Calculated properties

r2SCAN on HSE06 geometries predicts that C on O's site next to C on O's site in HfO2 in Pca21 (charge +1, spin 1/2, on the O site with 4 Hf at a mean 2.18 Å and the O site with 4 Hf at a mean 2.18 Å, about C1 symmetry, nucleus: Hf with 6 O at 2.02 to 2.26 Å and 1 C at 2.43 Å, 2.43 Å from the atom with the most spin) (remark: hardly checked against measurements for such a metal; the electron may be partly the host's own; the orbital term is left out, and may be large; the isotropic part lacks core polarization) has an isotropic hyperfine coupling constant of ¹⁷⁷Hf of -14.3 MHz and a ¹⁷⁷Hf anisotropic hyperfine parameter b (A∥ = a + 2b) of -0.50 MHz.